Simulation summary

Ru2B3 (P63/mmc) by PBEsol+DMFT -> largest lasting moment of a d shell in the paramagnet 0.081 μB, largest instantaneous moment of a d shell 1.512 μB
geikielite (magnesium titanate), Pd-for-Ti substitution (Pd(Ti)), 1 in every 8 substituted by PBEsol+DMFT -> largest lasting moment of a d shell in the paramagnet 0.000 μB, largest instantaneous moment of a d shell 1.098 μB
FeNi5P (P4/mmm), neutral Ni vacancy (V(Ni)) (11-fold site), simulation box of 28 atoms by PBEsol+DMFT -> largest lasting moment of a d shell in the paramagnet 2.749 μB, largest instantaneous moment of a d shell 2.905 μB
Nb4Sn3(101) surface (I4/mmm), 3.5 Å thick film by PBEsol+DMFT -> largest lasting moment of a d shell in the paramagnet 0.179 μB, largest instantaneous moment of a d shell 1.793 μB
MgRh3In2 (Cmmm) by PBEsol+DMFT -> largest lasting moment of a d shell in the paramagnet 0.050 μB, largest instantaneous moment of a d shell 1.112 μB, mass enhancement of the quasiparticles 1.124
Mg6CoSn2 (P-62m), neutral Sn-on-Mg antisite defect (Sn(Mg)) (13-fold site), simulation box of 27 atoms by PBEsol+DMFT -> largest lasting moment of a d shell in the paramagnet 0.329 μB, largest instantaneous moment of a d shell 1.421 μB
Ti2CrMoC4 (P-1) by PBEsol+DMFT -> largest lasting moment of a d shell in the paramagnet 0.773 μB, largest instantaneous moment of a d shell 2.073 μB
Fe2Pd (Fd-3m) by PBEsol+DMFT -> largest lasting moment of a d shell in the paramagnet 2.221 μB, largest instantaneous moment of a d shell 2.582 μB
hexagonal niobium diboride, Br-for-B substitution (Br(B)), x_Br = 6.25% by PBEsol+DMFT -> largest lasting moment of a d shell in the paramagnet 0.094 μB, largest instantaneous moment of a d shell 1.697 μB
ZrMnGa5 (P4/mmm), Pb-for-Ga substitution (Pb(Ga)) (12-fold site), 1 in every 20 substituted by PBEsol+DMFT -> largest lasting moment of a d shell in the paramagnet 0.961 μB, largest instantaneous moment of a d shell 2.145 μB
TaCo2 (Fd-3m) by PBEsol+DMFT -> largest lasting moment of a d shell in the paramagnet 0.234 μB, largest instantaneous moment of a d shell 1.477 μB
Mn2Ga2S5 (P-3m1), neutral interstitial H atom (H(i)), simulation box of 36 atoms by PBEsol+DMFT (remark: not the ground state) -> largest lasting moment of a d shell in the paramagnet 4.729 μB, largest instantaneous moment of a d shell 4.758 μB
copper(II) orthovanadate (Cu3V2O8), film, in (001) orientation,, roughly 12 angstroms thick by PBEsol+DMFT -> largest lasting moment of a d shell in the paramagnet 0.932 μB, largest instantaneous moment of a d shell 0.993 μB
Fe2IrRh6(100) surface (C2/m), 12.4 Å thick film by PBEsol+DMFT -> largest lasting moment of a d shell in the paramagnet 2.731 μB, largest instantaneous moment of a d shell 2.935 μB
TaNbP4 (P1) by PBEsol+DMFT -> largest lasting moment of a d shell in the paramagnet 0.000 μB, largest instantaneous moment of a d shell 1.695 μB, mass enhancement of the quasiparticles 1.024
beta-gallium(III) selenide, Ni-for-Ga substitution (Ni(Ga)) (site 2 of 2), 1 in every 12 substituted by PBEsol+DMFT -> largest lasting moment of a d shell in the paramagnet 0.678 μB, largest instantaneous moment of a d shell 1.080 μB